DFT results

## CaCl₅Co (C2/c)
GGA-PBE results
remark: doubtful
density of states within about 0.4 eV of the Fermi level: 0.354 states/eV per atom
spin polarisation near the Fermi level: -51.36 %

## Ba₂O₆RuZr (Fm3̄m)
GGA-PBEsol results
energy of formation: -2.65 eV/atom

## HfN₂V (P6̄m2), ε_biax = -1.2% in the (0001) plane
LDA results
volume: 9.5 Å³/atom

## RuNi2Si6 (P-3m1)
LAK results
density of states within about 0.2 eV of the Fermi level: 0.231 states/eV per atom